transition-state theory on r2SCAN+rVV10 gives the reaction B-O + HF → B-F + H-O of one molecule with one B-O bond in amorphous Si<sub>28</sub>B<sub>6</sub>P<sub>4</sub>O<sub>75</sub> (BPSG, 3 B : 2 P : 14 Si) (for one 1.36 Å B–O bond chosen for a low-energy transition state, attacked B bonded to 3 O, leaving O bonded to 1 B and 1 Si with a bond angle of 139°) (remark: not checked against measurements; the glass is a bond-switching model; the attacked bond doesn't fully break; no tunnelling or back reaction) a log10(A/s⁻¹) at 25 °C (ZPE term included in A) of 13.9, an intrinsic rate constant at 400 °C with the molecule in place at the bond (log10 of the value in s⁻¹) of 5.5, a decadic logarithm of the rate in s⁻¹, normalised per bond, with the dissolved molecules in equilibrium with 1 bar of gas at 400 °C of 1.8, a log10(A/s⁻¹) at 400 °C (ZPE term included in A) of 13.0, an intrinsic rate constant at 900 °C with the molecule in place at the bond (log10 of the value in s⁻¹) of 8.4 and a decadic logarithm of the rate in s⁻¹, normalised per bond, with the dissolved molecules in equilibrium with 1 bar of gas at 900 °C of 3.4.
transition-state theory on r2SCAN+rVV10 predicts that the reaction Si-O + H2O → Si-OH + H-O of one molecule with one Si-O bond in a-SiO<sub>2</sub> (attack on the Si of an SiO4 unit at one 1.61 Å bond chosen for a low saddle point, leaving O shared by 2 Si with a bridging angle of 132°) (remark: not checked against measurements; a learned potential made the glass; a higher saddle may lie on the way; no tunnelling or back reaction) has a log10(A/s⁻¹) at 25 °C (ZPE term included in A) of 12.2, an intrinsic rate constant at 400 °C with the molecule in place at the bond (log10 of the value in s⁻¹) of 5.3, a decadic logarithm of the rate in s⁻¹, normalised per bond, with the dissolved molecules in equilibrium with 1 bar of gas at 400 °C of 2.0, a log10(A/s⁻¹) at 400 °C (ZPE term included in A) of 11.3, an intrinsic rate constant at 900 °C with the molecule in place at the bond (log10 of the value in s⁻¹) of 7.5 and a decadic logarithm of the rate in s⁻¹, normalised per bond, with the dissolved molecules in equilibrium with 1 bar of gas at 900 °C of 3.3.
transition-state theory on r2SCAN+rVV10 predicts that the reaction Si-CH3 + H2S → Si-SH + CH4 of one molecule with one Si-CH3 bond in amorphous hydrogenated silicon carbonitride (a-SiCN:H) containing 39 at.% hydrogen (Si<sub>36</sub>N<sub>22</sub>C<sub>28</sub>H<sub>54</sub> model) (one representative site, d(Si–C) = 1.86 Å, attacked Si bound to 2 N + 2 C, leaving C to 3 H + 1 Si, ∠Si–C–X = 110°, 111°, 112°) (remark: not checked against measurements; the glass is a bond-switching model; no tunnelling or back reaction) has a log10(A/s⁻¹) at 900 °C (ZPE term included in A) of 12.3.
transition-state theory on r2SCAN+rVV10 predicts that the reaction Si-N + HF → Si-F + H-N of one molecule with one Si-N bond in amorphous hydrogenated silicon-rich nitride (SiN:H) with 13 atomic percent hydrogen (simulation cell Si<sub>52</sub>N<sub>56</sub>H<sub>16</sub>) (one site selected for a low TS, d(Si–N) = 1.78 Å, neighbors: 3 N + 1 Si (attacked Si), 3 Si (leaving N), ∠Si–N–Si = 103°, 113° from this bond) (remark: not checked against measurements; the glass is a bond-switching model; the attacked bond doesn't fully break; no tunnelling or back reaction) has a log10(A/s⁻¹) at 25 °C (ZPE term included in A) of 13.5, an intrinsic rate constant at 400 °C with the molecule in place at the bond (log10 of the value in s⁻¹) of 10.6, a decadic logarithm of the rate in s⁻¹, normalised per bond, with the dissolved molecules in equilibrium with 1 bar of gas at 400 °C of 7.9, a log10(A/s⁻¹) at 400 °C (ZPE term included in A) of 12.7, an intrinsic rate constant at 900 °C with the molecule in place at the bond (log10 of the value in s⁻¹) of 11.3 and a decadic logarithm of the rate in s⁻¹, normalised per bond, with the dissolved molecules in equilibrium with 1 bar of gas at 900 °C of 7.0.
transition-state theory on r2SCAN+rVV10 gives the reaction Si-H + H2 → Si-H + H2 of one molecule with one Si-H bond in amorphous Si<sub>40</sub>C<sub>44</sub>H<sub>60</sub> (SiC:H, [H] = 42 at.%) (one representative scissile bond of 1.5 Å, first coordination shells: 1 H and 3 C around the attacked Si, 1 Si around the leaving H) (remark: not checked against measurements; the glass is a bond-switching model; other bonds change too; no tunnelling or back reaction) a log10(A/s⁻¹) at 900 °C (ZPE term included in A) of 11.9.
transition-state theory on r2SCAN+rVV10 gives the reaction B-C + H2O → B-OH + H-C of one molecule with one B-C bond in amorphous SiBCN with 8% H (modelled as Si28B24N54C8H10) (at one 1.55 Å bond picked as typical, with the attacked B bonded to 2 N and 1 C, and the leaving C to 2 B and 2 Si at angles of 99°, 111° and 118° to the bond) (remark: not checked against measurements; the glass is a bond-switching model; no tunnelling or back reaction) a log10(A/s⁻¹) at 25 °C (ZPE term included in A) of 13.8, a log10(A/s⁻¹) at 400 °C (ZPE term included in A) of 12.7 and a log10(A/s⁻¹) at 900 °C (ZPE term included in A) of 12.3.
transition-state theory on r2SCAN+rVV10 gives the reaction Si-O + HF → Si-F + H-O of one molecule with one Si-O bond in a-MgSiO<sub>3</sub> (one representative site: d(Si–O) = 1.62 Å, attacked Si neighbors 4 O, leaving O neighbors 1 Si + 2 Mg, ∠Si–O–X = 98°, 130° from this bond) (remark: not checked against measurements; a learned potential made the glass; other bonds change too; the highest of 2 saddles; includes the molecule's move from another atom, where it may react more easily; rough, as the saddle's unstable mode wasn't resolved; no tunnelling or back reaction) a log10(A/s⁻¹) at 25 °C (ZPE term included in A) of 11.2, a log10(A/s⁻¹) at 400 °C (ZPE term included in A) of 12.1 and a log10(A/s⁻¹) at 900 °C (ZPE term included in A) of 12.4.
transition-state theory on r2SCAN+rVV10 gives the reaction Si-N + HF → Si-F + H-N of one molecule with one Si-N bond in Si<sub>40</sub>O<sub>40</sub>N<sub>18</sub>C<sub>10</sub>H<sub>14</sub> model of amorphous SiOCN with 11 at.% hydrogen (for one 1.75 Å bond chosen to give a low-energy product, with 2 O plus 2 N around the Si under attack and 3 Si around the leaving N, at 125° and 126° to the bond) (remark: not checked against measurements; the glass is a bond-switching model; no tunnelling or back reaction) a log10(A/s⁻¹) at 900 °C (ZPE term included in A) of 12.3.
transition-state theory on r2SCAN+rVV10 gives the reaction Si-CH3 + HF → Si-F + CH4 of one molecule with one Si-CH3 bond in OSG network (SiCOH) of composition Si<sub>30</sub>C<sub>10</sub>O<sub>55</sub>H<sub>30</sub> with a third as many CH3 groups as silicon atoms (scissile bond of 1.83 Å chosen to give a low-energy transition structure, attacked Si center bearing 3 O and 1 C, departing C bearing 3 H and 1 Si, angled 109°, 111° and 113° from that bond) (remark: not checked against measurements; the glass is a bond-switching model; no tunnelling or back reaction) a log10(A/s⁻¹) at 25 °C (ZPE term included in A) of 13.8, an intrinsic rate constant at 400 °C with the molecule in place at the bond (log10 of the value in s⁻¹) of 1.0, a decadic logarithm of the rate in s⁻¹, normalised per bond, with the dissolved molecules in equilibrium with 1 bar of gas at 400 °C of -3.9, a log10(A/s⁻¹) at 400 °C (ZPE term included in A) of 12.8, an intrinsic rate constant at 900 °C with the molecule in place at the bond (log10 of the value in s⁻¹) of 5.7 and a decadic logarithm of the rate in s⁻¹, normalised per bond, with the dissolved molecules in equilibrium with 1 bar of gas at 900 °C of 0.1.
transition-state theory on r2SCAN+rVV10 predicts that the reaction Si-F + HCl → Si-Cl + HF of one molecule with one Si-F bond in fluorosilicate glass (SiOF) with 7% F (modelled as Si36F8O68) (at one 1.58 Å bond picked for a low transition state, with the attacked Si bonded to F at 1.58, O at 1.61, O at 1.61 and O at 1.61 Å, and the leaving F to 1 Si) (remark: not checked against measurements; the glass is a bond-switching model; no tunnelling or back reaction) has a log10(A/s⁻¹) at 25 °C (ZPE term included in A) of 12.7, an intrinsic rate constant at 400 °C with the molecule in place at the bond (log10 of the value in s⁻¹) of -1.6, a decadic logarithm of the rate in s⁻¹, normalised per bond, with the dissolved molecules in equilibrium with 1 bar of gas at 400 °C of -5.3, a log10(A/s⁻¹) at 400 °C (ZPE term included in A) of 12.2, an intrinsic rate constant at 900 °C with the molecule in place at the bond (log10 of the value in s⁻¹) of 4.1 and a decadic logarithm of the rate in s⁻¹, normalised per bond, with the dissolved molecules in equilibrium with 1 bar of gas at 900 °C of -0.5.
transition-state theory on r2SCAN+rVV10 predicts that the reaction Ge-O + H2 → Ge-H + H-O of one molecule with one Ge-O bond in a-GeO<sub>2</sub> (attack on Ge bonded to 4 O, cleaving one typical 1.76 Å bond to O that bridges 2 Ge at 126°) (remark: not checked against measurements; a learned potential made the glass; reducing the cations instead may be far more favourable; no tunnelling or back reaction) has a log10(A/s⁻¹) at 900 °C (ZPE term included in A) of 10.3.
transition-state theory on r2SCAN+rVV10 gives the reaction Si-H + CH3OH → Si-OCH3 + H2 of one molecule with one Si-H bond in Si<sub>44</sub>N<sub>62</sub>H<sub>26</sub> supercell representing amorphous SiN:H with 20 at% H (one representative scissile bond of 1.48 Å, first coordination shells: 1 H and 3 N around the attacked Si, 1 Si around the leaving H) (remark: not checked against measurements; the glass is a bond-switching model; no tunnelling or back reaction) a log10(A/s⁻¹) at 25 °C (ZPE term included in A) of 14.8, an intrinsic rate constant at 400 °C with the molecule in place at the bond (log10 of the value in s⁻¹) of -1.6, a decadic logarithm of the rate in s⁻¹, normalised per bond, with the dissolved molecules in equilibrium with 1 bar of gas at 400 °C of -11.9, a log10(A/s⁻¹) at 400 °C (ZPE term included in A) of 13.6, an intrinsic rate constant at 900 °C with the molecule in place at the bond (log10 of the value in s⁻¹) of 4.6 and a decadic logarithm of the rate in s⁻¹, normalised per bond, with the dissolved molecules in equilibrium with 1 bar of gas at 900 °C of -5.2.
transition-state theory on r2SCAN+rVV10 predicts that the reaction Si-O + NH3 → Si-NH2 + H-O of one molecule with one Si-O bond in a-Si<sub>2</sub>N<sub>2</sub>O (one bond selected for low E<sub>TS</sub>, r = 1.63 Å, θ(Si–O–Si) = 122°, nearest neighbors of attacked Si: 3 O and 1 N, of leaving O: 2 Si) (remark: not checked against measurements; a learned potential made the glass; the attacked bond doesn't fully break; no tunnelling or back reaction) has a log10(A/s⁻¹) at 900 °C (ZPE term included in A) of 13.6.
transition-state theory on r2SCAN+rVV10 predicts that the reaction Al-O + H2O → Al-OH + H-O of one molecule with one Al-O bond in a-MgAl<sub>2</sub>O<sub>4</sub> (one site chosen for a low-lying TS, bond length 1.84 Å, attacked Al neighbors: 5 O, leaving O neighbors: 2 Al + 1 Mg, angles to the bond: 94°, 141°) (remark: not checked against measurements; a learned potential made the glass; other bonds change too; includes the molecule's move from another atom, where it may react more easily; leaves out any barrier to the bond's final parting; no tunnelling or back reaction) has a log10(A/s⁻¹) at 25 °C (ZPE term included in A) of 14.4, a log10(A/s⁻¹) at 400 °C (ZPE term included in A) of 13.6 and a log10(A/s⁻¹) at 900 °C (ZPE term included in A) of 13.4.
transition-state theory on r2SCAN+rVV10 gives the reaction Si-CH3 + HF → Si-F + CH4 of one molecule with one Si-CH3 bond in Si<sub>22</sub>C<sub>22</sub>O<sub>33</sub>H<sub>66</sub> model of organosilicate glass (SiCOH) with a methyl-to-silicon ratio of 1 (scissile bond of 1.85 Å chosen to give a low-energy transition structure, attacked Si center bearing 2 O and 2 C, departing C bearing 3 H and 1 Si, angled 111°, 111° and 113° from that bond) (remark: not checked against measurements; the glass is a bond-switching model; no tunnelling or back reaction) a log10(A/s⁻¹) at 900 °C (ZPE term included in A) of 12.5.
transition-state theory on r2SCAN+rVV10 gives the reaction Si-CH3 + H2 → Si-H + CH4 of one molecule with one Si-CH3 bond in porous organosilica glass (SiCOH) with Me/Si = 2/3 (simulation cell: Si<sub>27</sub>C<sub>18</sub>O<sub>45</sub>H<sub>54</sub>) (attack at the Si of one SiO3C1 unit, 1.83 Å bond picked for low final-state energy, leaving C attached to 3 H and 1 Si at 110°, 110° and 111° to this bond) (remark: not checked against measurements; the glass is a bond-switching model; other bonds change too; no tunnelling or back reaction) a log10(A/s⁻¹) at 25 °C (ZPE term included in A) of 11.9, an intrinsic rate constant at 400 °C with the molecule in place at the bond (log10 of the value in s⁻¹) of -8.4, a decadic logarithm of the rate in s⁻¹, normalised per bond, with the dissolved molecules in equilibrium with 1 bar of gas at 400 °C of -16.2, a log10(A/s⁻¹) at 400 °C (ZPE term included in A) of 11.7, an intrinsic rate constant at 900 °C with the molecule in place at the bond (log10 of the value in s⁻¹) of 0.0 and a decadic logarithm of the rate in s⁻¹, normalised per bond, with the dissolved molecules in equilibrium with 1 bar of gas at 900 °C of -6.5.